First-principles data

NiPtFeMn (P4mm) by DFT (LDA) → mean atomic volume 11.9 Å³ per atom
HfTi2Nb3N6 (C2/m), +2% uniaxial strain along [001] by DFT-PBEsol → first-shell Nb bond distance (max.) 2.256 Å, average lateral strain -0.588 %
HfF2I2 (Cmmm), at 0.5 GPa by PBE+D3(BJ) → mean atomic volume 30.2 Å³ per atom
Sn4Ge9Si3 (Cm), -2% biaxial strain in the (100) plane by DFT-PBE → mean atomic volume 25.2 Å³ per atom
Mo (Im-3m), +2.4% uniaxial strain along [111] by PET-OMAD-S (machine-learned potential) → elastic strain energy 5.230 meV atom⁻¹, σ (uniaxial, tension positive) 4.360 GPa
4H-carborundum, (0001) plane strained biaxially by +1% by HSE06@PBE → calculated E_g^dir 4.414 eV [experiment: unstrained SiC (3C, F-43m): smallest direct gap = 6.0 eV (298 K)]
Al2GaInSb4 (Amm2) by PET-MAD-S 1.6 (machine-learned potential) → mean atomic volume 30.7 Å³ per atom
Ru3Gd2Ge5 (Ibam) by PBE+U → magnetic moment per atom 0.00 μB per atom
PbSi3C2Ge2 (P3m1) by rVV10 → mean atomic volume 17.2 Å³ per atom
MoHfN2 (P-6m2) by MACE-MPA-0 (machine-learned potential) (remark: doubtful: it relaxed to a cell whose proportions differ from the given one's by over 8%; without LO-TO splitting) → highest optical phonon frequency at Γ 439 cm⁻¹
K2AuAs (Cmcm) by DFT-PBEsol → first-shell Au bond distance (max.) 2.494 Å
Ta2NbSi6 (C2/m) by DFT-PBE → mean atomic volume 14.8 Å³ per atom